Simulation summary

When a regular Si-Si bond with added N near the interface of SiO2 on Si(001) (model 2) (1.9 Å into the Si from interface 1) is calculated with HISS (remark: one site in one model; not checked against measurements), the binding energy Eb referenced to an isolated N atom, positive for a bound state, with the defect charge unchanged at 0 is 5.70 eV and the binding energy relative to an isolated N atom with the Fermi level at the Si conduction band minimum (positive = bound) is 5.70 eV.